First-principles data

## Ba₂O₆SbTl in No. 225
DFT-PBE results
volume: 15.5 Å³/atom